Calculated properties

According to DFT (r2SCAN), ThTi2H6 in R3 has a density of 6.85 g cm⁻³, an E_hull (compound itself excluded from the hull) of 26 meV/atom, an atomization energy per atom of 3.79 eV per atom and a total density of states (TDOS) at EF of 0.36 per eV per atom.
At the DFT (r2SCAN) level, BaCuSb in P63/mmc shows a density of 6.11 g cm⁻³, an E_hull (compound itself excluded from the hull) of -19 meV/atom, an atomization energy per atom of 3.67 eV per atom and a total density of states (TDOS) at EF of 0.05 per eV per atom.
At the r2SCAN+rVV10 level, Cs3RbBr4 in Im-3m shows a density of 4.43 g cm⁻³, an E_hull (compound itself excluded from the hull) of 8 meV/atom and an atomization energy per atom of 3.17 eV per atom.
At the r2SCAN+rVV10 level, K2Ba(OH)2S·6H2O in P4mm shows a density of 2.54 g cm⁻³, an E_hull (compound itself excluded from the hull) of 4 meV/atom and an atomization energy per atom of 3.72 eV per atom.